r2SCAN+rVV10 run on (11-20)-oriented Nb3Te4 surface in No. 176 finished: surface energy σ = 0.80 J/m^2